Calculated properties

CdBe2Se3 (Cc) / DSH / computed energy band gap 3.74 eV
ScHfIr2, film, in (100) orientation,, ≈9-Å-thick layer, film plane {110} in the underlying cubic frame, outermost Ir exchanged for Rh / DFT-HSE06 / computed energy band gap 0.00 eV
MnFeNiGa(110) surface (F-43m, No. 216), 8.0 Å thick layer / HISS / computed energy band gap 0.00 eV
Mg2AgInS4 (Fmm2, No. 42) / GW (G0W0@r²SCAN) / computed energy band gap 3.13 eV
Zn3S2Se(11-20) surface (P3m1, No. 156), 5.8 Å thick layer / HSE06@PBE / computed energy band gap 3.38 eV
Sr2Zn2In5Ga (Amm2, No. 38) / DFT (LDA) / computed energy band gap 0.00 eV
Ti3VC3 (Cmcm) / DFT-HSE06 / computed energy band gap 0.00 eV
RhCo2 (P4/nmm), (100) surface, 3.9 Å film / DFT-HSE06 / computed energy band gap 0.00 eV
HNiOCl(11-20) surface (P63mc, No. 186), 8.3 Å thick layer / SOGGA / computed energy band gap 0.34 eV
BeH2(110) surface (I-42d, No. 122), 8.3 Å thick layer / DFT-HSE06 / computed energy band gap 5.31 eV
HfZrBiSb(11-20) surface (P-3m1, No. 164), 8.2 Å thick layer / DFT-PBEsol / computed energy band gap 0.00 eV
Pt2Au2Cu3(100) surface (P-1, No. 2), 8.1 Å thick layer / r²SCAN+SOC / computed energy band gap 0.00 eV
CrPdAs (P-62m), (10-10) surface, 16.8 Å film / DFT-PBEsol / computed energy band gap 0.00 eV
MnPdNi3 (C2, No. 5) / PBEsol+DMFT / computed energy band gap 0.00 eV
NiPt(001) surface (I41/amd, No. 141), 3.8 Å thick layer / DFT-r2SCAN / computed energy band gap 0.00 eV [experimental value: bulk Pt0.5Ni0.5 (alloy, disordered fcc, Fm-3m): band gap 0 eV (a metal, no gap)]
PtSnNb2S8 (Pm, No. 6) / DFT-HSE06 / computed energy band gap 0.00 eV
K2MoOF5 (I4mm, No. 107) / DFT-r2SCAN / computed energy band gap 1.66 eV
Se5S3 (P1, No. 1) / revM11 / computed energy band gap 6.10 eV
Ti3Al7(110) surface (C2/m, No. 12), 3.7 Å thick layer / SCAN+rVV10 / computed energy band gap 0.00 eV
IrZn2Ge(0001) surface (P63/mmc, No. 194), 8.2 Å thick layer / rev-vdW-DF2 / computed energy band gap 0.00 eV
Li2CuSbS4 (Pc, No. 7) / HSE12 / computed energy band gap 2.42 eV
Ca4Pt3 (R-3m), (10-11) surface, 12.4 Å film / DFT-HSE06 / computed energy band gap 0.00 eV
CaMgSi2P4(100) surface (I-4, No. 82), 12.6 Å thick layer / DFT-PBEsol / computed energy band gap 0.91 eV
Au9Sn(100) surface (C2/m, No. 12), 18.6 Å thick layer / DFT-HSE06 / computed energy band gap 0.00 eV